r²SCAN+rVV10 gives a polar Pca2_1 HfO$_2$(001) slab between two RuAl(110) electrodes held at the same potential (8 cation planes thick, CsCl-type RuAl strained to fit the film, abrupt single-domain model, polarization counted from cubic fluorite, polarized from bottom to top, with one O moved from the film's outermost layer into the electrode at the bottom interface, one per 79 Å², neutral cell, planes counted from the interface that the polarization points away from) (remark: not checked against measurements) an out-of-plane polar displacement of cations relative to anions in cation layer 2 of 0.30 Å, an out-of-plane polar displacement of cations relative to anions in cation layer 3 of 0.31 Å, an out-of-plane polar displacement of cations relative to anions in cation layer 4 of 0.31 Å, an out-of-plane polar displacement of cations relative to anions in cation layer 5 of 0.32 Å, an out-of-plane polar displacement of cations relative to anions in cation layer 6 of 0.32 Å and an out-of-plane polar displacement of cations relative to anions in cation layer 7 of 0.33 Å.
HSE06 on r²SCAN geometries predicts that a metal with a share of the trapped electrons at interstitial H (charge -1; with two electrons trapped on metals) in amorphous In-Ga-Zn-O (In:Ga:Zn = 1:1:2) (remark: such values missed their lab check; a learned potential made the glass; some sites may ionize in a larger cell; some sites aren't minima in HSE06; most sites include a lasting rearrangement of the glass; most sites are probably less stable than at charge +1) has an average absolute value of e²qQ/h (C_Q) for ⁷¹Ga at 8 such sites occupied by gallium of 22.3 MHz, a smallest absolute ⁷¹Ga NQCC (C_Q) across 8 sites where that atom is Ga of 8.4 MHz, a ⁷¹Ga nuclear quadrupole coupling constant C_Q (largest absolute value, 8 sites with Ga in that position) of 32.2 MHz and a site-to-site variation (1σ) in the magnitude of the ⁷¹Ga nuclear quadrupole coupling constant C_Q among 8 gallium sites of 6.7 MHz.
DD-r²SCAN gives the (B$_\text{Si}$ + N$_\text{O}$) complex in alpha-quartz silicon dioxide (in its lowest form at each charge) (remark: not checked against measurements) a charge-state -1 relaxation volume, Fermi level pinned to the valence band edge of -11.1 Å3 and a relaxation volume (charge state -1, electron reservoir at the CBM) of -31.8 Å3.
RPBE-D3//r²SCAN+rVV10 gives C$_2$H$_6$ adsorption on chlorinated monoclinic HfO$_2$($\bar{1}$11) bearing 2.3 μ1-Cl and 6.9 μ2-Cl per nm² (coverage 0.76 per nm², intact) (remark: not checked against measurements) a binding energy to the surface (negative if bound) of -0.25 eV.
r²SCAN+rVV10 predicts that an unsupported 6-cation-layer Hf$_{0.5}$Zr$_{0.5}$O$_2$ ($\bar{1}$11) slab cleaved from the monoclinic P21/c phase (Hf and Zr in alternate planes, with 2 H2O taken up on each face, doped with 1 Ge for Hf per 44 Å² cell, dopants in the second cation layer at the face with the higher vacuum level before doping) (remark: not checked against measurements) has an ECN_av(Ge) of 5.7, an average nearest-neighbor bond length of Ge of 1.923 Å, an average atoms-in-molecules (AIM) charge on germanium of 2.51 e and a change in bond vectors far from the dopant atoms (mean) of 0.01 Å.
ωB97M-V//ωB97X-D3(BJ) gives the gas-phase formation of Nb(CH$_3$)$_2$Cl$_2$I and CH$_4$ from Nb(CH$_3$)$_3$Cl$_2$ and HI by protonolysis (remark: this method missed its lab check on activation energies) a H(TS) − H(separated reactants) at 298 K on the singlet (S = 0) surface of 40.4 kJ mol⁻¹.
PBEsol ΔSCF on r²SCAN+rVV10 geometries gives a C atom (in C2H7OSn; bonded to 3 H and Sn; one of 2 alike) of the adsorbed product of the step O-SnMe3* + H2O → O-SnMe2(OH)* + CH4 (earlier: SnMe4 binds at O-H and loses Me as CH4) on hydroxylated w-ZnO(0001) with a bridging OH coverage of 5.6 nm⁻² (coverage 0.92 per nm²) (remark: its lab check passed, but had no case like this; the slab has an unscreened polarization field; the slab's own field lowers the top's lines by roughly 0.2 eV against the substrate's; the product may have lower forms) an E$_B$(C 1s) (adsorbate-free surface E$_{vac}$ = 0, calibrated to one experimental line) of 287.99 eV.
PBEsol on HSE06 geometries predicts that Y on Al's site next to Zn on Al's site in α-Al2O3 in R-3c (charge +1, spin 1, about C1 symmetry, nucleus: Al with 6 O at 1.83 to 2.01 Å, 1.89 Å from the atom with the most spin) has a ²⁷Al quadrupolar coupling constant of -2.54 MHz and an atomic spin population (Voronoi partitioning) of -0.004 electrons.